First-principles data

compound	space group	system	functional	remark	result	experiment
YNbO4	P21	(100) surface, 10.4 Å film	PBE0@PBE	-	ionization energy 8.36 eV	-
Ge	P43212	(001) surface, 8.9 Å film, hydrogen-capped	DFT (PBE)	-	distance between the film's outermost nuclei other than H 7.460 Å; shortest distance between two atoms other than H 2.443 Å	-
NaCl-type cesium iodide(001) surface	-	11.5 Å film	DFT (PBEsol)	-	mean distance to the nearest neighbour 3.795 Å; distance between the film's outermost nuclei 7.624 Å; shortest distance between two atoms 3.778 Å	-
Cd2Zn2SeS3	Fmm2, orthorhombic	-	Stillinger-Weber (force field)	-	bulk modulus 69 GPa	-
wurtzite zinc sulfide	P6_3mc, hexagonal	chlorine-on-sulfur substitution, 1 in 18	r2SCAN meta-GGA	-	lattice constant a 3.830 Å; lattice constant c 6.286 Å; mean distance from the doped site to its 4 nearest neighbours 2.534 Å; change in volume per atom 2.072 %	-
magnesium metasilicate(100) surface	C2/m, monoclinic	6.3 Å film	DFT (PBE)	-	surface energy 0.11 J/m2	-
In2Ga2SSe3	P3m1, trigonal	-	MACE-MPA-0+D3(BJ) (machine-learned potential)	-	bulk modulus 29 GPa	-
GeSi2(100) surface	C2/m, monoclinic	5.8 Å film, hydrogen-capped	DFT (PBEsol)	-	ionization energy 4.81 eV	-
zinc-blende boron phosphide(110) surface	-	9.6 Å film	DFT-LDA	-	ionization energy 5.70 eV	-
marcasite iron ditelluride(010) surface	Pnnm, orthorhombic	9.2 Å film	DFT (PBEsol)	doubtful	density of states within about 0.2 eV of the Fermi level 0.892 states/eV per atom	-
wurtzite indium arsenide(10-10) surface	-	3.7 Å film	DFT (PBEsol)	-	mean distance to the nearest neighbour 2.600 Å; distance between the film's outermost nuclei 2.030 Å; shortest distance between two atoms 2.600 Å	-
defect chalcopyrite CdGa2Te4	I-4	-	r2SCAN meta-GGA	-	calculated widest gap near the Fermi level 1.462 eV; calculated gap between filled and empty levels 1.462 eV	-
A15 triniobium aluminide	-	-	DFT (PBEsol)	-	density of states within about 0.4 eV of the Fermi level 1.318 states/eV per atom	-
cotunnite-type calcium hydride	-	neutral fluorine interstitial defect, 24-atom cell	r2SCAN meta-GGA	doubtful	net spin moment of the cell 1 μB; largest spin moment on one atom 0.091 μB	-
PdNiGeSi	Pmm2, orthorhombic	-	MACE-MPA-0 (machine-learned potential)	-	lowest optical phonon at the zone centre (negative if imaginary) 79.88 cm⁻¹	-
rutile-type zirconia(100) surface	-	7.4 Å film	rigid-ion Morse (force field)	-	surface energy 2.51 J/m2	ZrO2 (amorphous): mean surface energy = 0.5 J/m² (surface in air, drop solution calorimetry)